Computed values

zinc-blende SiC, Au-on-Si substitution, 3C polytype, charge 0, spin 3/2, about Td symmetry, nucleus: Au with 4 C at 2.12 to 2.13 Å, part of the defect and with the most spin | r²SCAN on HSE06 geometries (remark: transition-metal guests' couplings missed their lab check; the orbital term is left out, and may be large) | isotropic ¹⁹⁷Au hyperfine coupling a: -70.2 MHz | axial ¹⁹⁷Au hyperfine coupling b (A∥ = a + 2b): 0.00 MHz
wurtzite AlN (space group P6_3mc), Au-on-Al substitution, charge 0, spin 1, about C1 symmetry, nucleus: Au with 4 N at 2.11 to 2.18 Å, part of the defect and with the most spin | r²SCAN on HSE06 geometries (remark: transition-metal guests' couplings missed their lab check; the orbital term is left out, and may be large) | isotropic ¹⁹⁷Au hyperfine coupling a: -77.3 MHz | axial ¹⁹⁷Au hyperfine coupling b (A∥ = a + 2b): -5.91 MHz
diamond cubic Si (space group Fd-3m), Au on Si's site next to Bi on Si's site, charge -1, spin 1/2, about C1 symmetry, nucleus: Au with 3 Si at 2.35 to 2.38 Å and 1 Bi at 2.78 Å, part of the defect, 2.38 Å from the atom with the most spin | r²SCAN on HSE06 geometries (remark: transition-metal guests' couplings missed their lab check; the orbital term is left out, and may be large) | isotropic ¹⁹⁷Au hyperfine coupling a: -43.2 MHz | axial ¹⁹⁷Au hyperfine coupling b (A∥ = a + 2b): 18.9 MHz